Computed values

formula  symmetry  system  theory  result
Y4GeN3  P6_3/mmc, hexagonal  (20-23) face  r2SCAN  γ_surf 1.55 J m⁻²
Pb3HgNb2O9  Cm  -  r2SCAN  heat of formation -1.94 eV/atom
HfZr2O  C2/c, monoclinic  (011) face  r2SCAN  γ_surf 2.06 J m⁻²
CeRuB2  Pnma, orthorhombic  (101) face  r2SCAN  work function Φ 2.53 eV
AgIn3Sb2Te2  P-4m2, tetragonal  interstitial F  the study of a defect (r2SCAN+rVV10, against HSE06's band edges)  energy of formation of the defect with the Fermi energy at the gap centre, in the growth limit that favours it 0.83 eV; interstitial E_f at EF = Eg/2 (elemental chemical potential) -2.81 eV
Sr8Ga8O19  Cm, monoclinic  -  the study of doping limits (r2SCAN, against HSE06's band edges)  n-type dopability limit below the conduction-band minimum (CBM) 0.72 eV; E_pin(p-type) − E_VBM 1.62 eV
AgHg2InS4  I-42m, tetragonal  -  r2SCAN+rVV10  magnetic moment per atom 0.00 Bohr magnetons per atom
Al2SeO6  P4_2/mnm, tetragonal  -  r2SCAN+rVV10  theoretical band gap Eg 2.20 eV